Computed values

[hybrid DFT (HSE06)] ZrO2 in Pca21, Ga-for-Zr substitution, chemical potentials referenced to the elemental phases (remark: a hybrid suits this metal reservoir poorly; not checked against measurements): formation energy with Fermi level in mid gap = 6.17 eV, most stable charge with Fermi level in mid gap = -1 e, formation energy with Fermi level at valence band top (charge +1) = 6.40 eV, formation energy with Fermi level at valence band top (charge -1) = 8.93 eV
[PBEsol on rescaled r2SCAN geometries] Mo in Im-3m, freestanding [110]-oriented nanowire, 0.79 nm in diameter,, 14 atoms per unit cell, T = 300 K, transport along the wire axis (remark: not checked against measurements): ballistic conductance = 8.28 G₀, ballistic conductance per cross-sectional area = 1.32 ×10¹⁵ S/m², ratio to the bulk's ballistic conductance per area = 1.07, ratio to the bulk's conductivity (at the same constant relaxation time) = 0.402, share of the ballistic conductance in the majority spin channel = 36 %
[r2SCAN-D4//ωB97X-D3(BJ)] gaseous RhCl(OH), name: chloro(hydroxo)rhodium (remark: not checked against measurements): vertical ionization energy = 9.35 eV, adiabatic ionization energy = 9.37 eV, vertical electron affinity = 2.41 eV, adiabatic electron affinity = 2.54 eV, anion vertical detachment energy = 2.67 eV
[hybrid DFT (HSE06)] diffusion of the As interstitial or interstitialcy along the Σ13 (510)[001] symmetric tilt grain boundary in diamond-cubic Si, charge 0 (remark: not checked against measurements): segregation energy from the same defect in bulk Si (negative if bound) = -2.25 eV
[RPBE on r2SCAN geometries] TaB2 in P6/mmm, interstitial Cu diffusion (remark: not checked against measurements): migration barrier (in all three dimensions) = 3.42 eV, solution energy at the highest saddle (against bulk Cu) = 9.15 eV, energy of the true interstitial above the lowest form, where it takes a host atom's site = 3.13 eV, migration barrier as a true interstitial, never resting on a host atom's site = 0.28 eV
[rev-vdW-DF2] hydroxylated monoclinic HfO2(-111), with 2.3 terminal OH and 2.3 bridging OH per nm², band of the bend of OH bonded to two Hf (the highest in wavenumber of 3 such; one mode per cell) at the reacting site before the step O-HfCl3* + H2O → O-HfCl2(OH)* + HCl (earlier: HfCl4 binds at O-H and loses Cl as HCl), 1.3 nm² cell (remark: such values missed their lab check in r2SCAN+rVV10): harmonic wavenumber = 763 cm-1
[HSE06 on r2SCAN geometries] amorphous Ga-Zn oxide (Ga:Zn = 1:1), O atom (bonded to 1 Ga and 3 Zn; 3.98 Å from the defect) at an O vacancy holding one H (charge +1; as H on metal; the missing O was bonded to 1 Ga and 3 Zn; nearest metals Zn at 1.7 Å, Zn at 1.8 Å, Zn at 2.6 Å, Ga at 3.2 Å and Ga at 3.2 Å) (remark: such values missed their lab check; a learned potential made the glass; includes a lasting rearrangement of the glass): quadrupole coupling C_Q of ¹⁷O = 2.33 MHz
[PBE0-D3(BJ)//ωB97X-D3(BJ)] gas-phase dissociation BuPO3H2 → CH2CH2P(O)(OH)2 + C2H5, parent molecule: butylphosphonic acid (remark: not checked against measurements): bond dissociation energy at 0 K = 3.60 eV
[PBEsol + Boltzmann transport with a constant mean free path] Hg in Im-3m, geometry optimized at the r²SCAN level (remark: not checked against measurements; the lattice has imaginary phonons at 295 K in one or more functionals): transverse orbital magnetoresistance Δρ/ρ (averaged over three axes, with field times mean free path at 100 T nm) = 0.88 %, transverse orbital magnetoresistance Δρ/ρ (averaged over three axes, with field times mean free path at 1000 T nm) = 38 %, longitudinal orbital magnetoresistance Δρ/ρ (averaged over three axes, with field times mean free path at 100 T nm) = 0.39 %, longitudinal orbital magnetoresistance Δρ/ρ (averaged over three axes, with field times mean free path at 1000 T nm) = 15 %
[ωB97M-V without VV10//ωB97X-D3(BJ)] gaseous HfCl2, name: hafnium dichloride: dipole moment = 0.38 D
[PBEsol ΔSCF on r2SCAN+rVV10 geometries] a-Al2O3 with OH coverage of 7.2 nm⁻², surface Al atom (bonded to 4 O; 3.4 Å below the adsorbate-free surface's top heavy atom) beside intact adsorbed MoF6, adsorbed at a surface density of 0.90 × 10¹⁴ per cm² (remark: its lab check passed, but had no case like this; one small patch, and a learned potential made the glass; the surface is metastable, as it has a lower form; includes a rearrangement of the slab; its calibration, in a metal, may not carry over; at best metastable, as a reacted form is lower; a bond of the surface opens): core-level Al 2p3/2 binding energy (from the vacuum level of the adsorbate-free surface, calibrated to one measured line) = 79.68 eV
[rev-vdW-DF2] reaction SiH* → H* + Si* on Si-terminated C49-TiSi2(021) (axes a < c < b) (remark: not checked against measurements): reaction energy (each species adsorbed separately) = 0.02 eV
[rev-vdW-DF2] (0001)-oriented β-Si3N4 with 6.0 NH2 and 6.0 NH surface species per nm², band of the antisymmetric C-H stretch of CH3 bonded to N (the highest in wavenumber of 3 such; one mode per cell) at the reacting site after the step N-H* + HfCp(NMe2)3 → N-Hf(C5H5)(NMe2)2* + HNMe2, lateral cell size 1.5 nm² (remark: such values missed their lab check in r2SCAN+rVV10; the product may have lower forms): harmonic wavenumber = 3016 cm-1
[DFT (r2SCAN)] a-InZnO (In:Zn = 1:3), Zn atom (bonded to 4 O; 3.81 Å from the defect) at interstitial H (charge +1; as a hydroxyl; nearest metals Zn at 2.5 Å, Zn at 2.5 Å, Zn at 2.6 Å, Zn at 2.6 Å and Zn at 2.6 Å) (remark: not checked against measurements; a learned potential made the glass; includes a lasting rearrangement of the glass; without the cell's charged background, about 0.2 eV higher per unit of positive charge; with the core hole its sign may differ): initial-state Zn 1s binding-energy shift (relative to its element's mean in the defect-free film) = -0.35 eV, initial-state Zn 1s binding-energy shift (relative to the same atom without the defect) = 0.03 eV
[optB88-vdW//rev-vdW-DF2] the reaction Al(CH3O)(CH3)2* → Al(CH3O)(CH3)* + CH3* on Al-terminated Al3Ta(110) (remark: the same calculation in rev-vdW-DF2 missed its lab check; only an estimate, as no saddle converged; the top lies below the separated reactants or products): activation barrier from the adsorbed reactant = 0.08 eV, energy of the transition state relative to the gas-phase reactant = -1.91 eV
[transition-state theory with Eckart tunneling on ωB97M-V//ωB97X-D3(BJ)] the gas-phase reaction Ru(chd)(CO)2 + C6H5OH → RuH(OC6H5)(chd)(CO)2, second reactant: a molecular model of a phenolic hydroxyl; surface modeled: an oxidised carbon mask, or a resist; chd: 1,3-cyclohexadiene (remark: not checked against measurements): log10 of the rate constant in cm³ molecule⁻¹ s⁻¹ (100 °C, high-pressure limit) = -26.0, log10 of the rate constant in cm³ molecule⁻¹ s⁻¹ (200 °C, high-pressure limit) = -24.0, log10 of the rate constant in cm³ molecule⁻¹ s⁻¹ (300 °C, high-pressure limit) = -22.7, log10 of the rate constant in cm³ molecule⁻¹ s⁻¹ (400 °C, high-pressure limit) = -21.7
[ωB97M-V//ωB97X-D3(BJ)] gaseous InCl2(NSi2H6), name: dichloro(disilylamido)indium (remark: not checked against measurements; the ion is at best metastable): adiabatic ionization energy = 9.15 eV
[r2SCAN ΔSCF] metal-insulator-metal stack (monoclinic HfO2(010), W(110) electrodes, O excess of 5.6 atoms/nm²), W atom (bonded to 1 N at 1.97 Å, 1 O at 2.09 Å and 8 W at 2.75 to 3.29 Å; bonded to the added N; in the electrode's outer plane) at interstitial N (1.7 Å into the monoclinic HfO2(010) from the electrode's outer plane) in a stack (remark: atoms' shifts narrowly missed their lab check; one small model of the interface; atoms move off their sites): core-level W 4f binding-energy shift (relative to the same atom without the defect) = 0.42 eV
[PBEsol (partly with r2SCAN force constants) + T-matrix and Boltzmann transport] GaInZnO4 in R3m, B-for-In substitution, ordered approximant, uncharged defects at 1 x 10^20/cm3, boron relaxed out of the substitutional site, much like a close vacancy–interstitial pair (remark: the same calculation in r2SCAN missed its lab check; the real, disordered material conducts heat much less well): mean phonon-defect scattering rate from the force-constant change alone (0.5 THz) = 0.13 ns⁻¹, mean phonon-defect scattering rate from the force-constant change alone (1 THz) = 2.1 ns⁻¹, mean phonon-defect scattering rate from the force-constant change alone (1.5 THz) = 13 ns⁻¹, mean phonon-defect scattering rate from the force-constant change alone (2 THz) = 41 ns⁻¹, mean phonon-defect scattering rate from the force-constant change alone (3 THz) = 120 ns⁻¹, mean phonon-defect scattering rate from the force-constant change alone (4 THz) = 110 ns⁻¹
[scalar-relativistic r2SCAN] free pair of neutral antimony and lutetium atoms, lowest state found, φ defined by V(r) = (Z_1Z_2e²/4πε_0r)φ(r) (remark: not checked against measurements): screening function (0.4 Å apart) = 0.0615, screening function (0.45 Å apart) = 0.0476, screening function (0.5 Å apart) = 0.0374, screening function (0.6 Å apart) = 0.0242, screening function (0.7 Å apart) = 0.0162, screening function (0.8 Å apart) = 0.0109
[r2SCAN+rVV10] cation-codoped polar orthorhombic ZrO2 containing Gd (3.12% of cation sites) and Ta (3.12% of cation sites), zero pressure, single Zr30GdTaO64 SQS realization, lowest switching path found with all atoms free to move independently, 32 f.u. (remark: not checked against measurements): switching barrier = 33.1 meV per formula unit
[PBE0-D3(BJ)//ωB97X-D3(BJ)] gas-phase EI fragmentation TeHF + e⁻ → [TeH]⁺ + F + 2e⁻ (remark: not checked against measurements): thermochemical threshold energy at 0 K = 12.34 eV
[r2SCAN + Boltzmann transport with a constant mean free path] CrB-type NbB, r²SCAN meta-GGA geometry, axes labelled b, a, c from longest to shortest (remark: this method missed its lab check): ordinary weak-field Hall coefficient at 295 K (negative if electron-like) (field along a) = -5.28 ×10⁻¹⁰ m³/C, ordinary weak-field Hall coefficient at 295 K (negative if electron-like) (field along b) = -3.91 ×10⁻¹⁰ m³/C, ordinary weak-field Hall coefficient at 295 K (negative if electron-like) (field along c) = -8.34 ×10⁻¹⁰ m³/C, ordinary weak-field Hall coefficient at 295 K (negative if electron-like) (averaged over directions) = -5.84 ×10⁻¹⁰ m³/C
[B2GP-PLYP-D3(BJ)//ωB97X-D3(BJ)] gas-phase dissociative electron attachment e⁻ + Pt(acac)2 → Pt(acac)⁻ + acac, acac: acetylacetonato (remark: not checked against measurements): thermochemical threshold energy at 0 K = 3.85 eV